1. PdRuSrAs<sub>2</sub> (space group I-4m2): DFT-r2SCAN density ρ 7.27 g cm⁻³, energy above the lowest-energy combination of other phases 99 meV per atom, cohesion energy 4.30 eV atom⁻¹, N(E<sub>F</sub>) 0.69 per eV per atom
2. PdGe2Se4 (space group P2/m), start: r²SCAN: G0W0 from r²SCAN minimum direct gap from r²SCAN-based G₀W₀ 1.76 eV, r2SCAN-based G0W0 direct–fundamental gap difference 0.35 eV
3. Zn<sub>6</sub>Re (space group Fm-3m): DFT-r2SCAN mean atomic volume 15.1 A^3/atom
4. BiLaO<sub>2</sub>Te (space group I4mm): r²SCAN+rVV10 density ρ 8.03 g cm⁻³, energy above the lowest-energy combination of other phases 33 meV per atom, cohesion energy 5.16 eV atom⁻¹